Simulation summary

| Compound | Functional | Remark | Work of separation [J/m^2] |
|---|---|---|---|
| titanium nitride (100)/barium fluoride (110) junction | r²SCAN+rVV10 | this method failed a lab check: work of separation | 0.588 |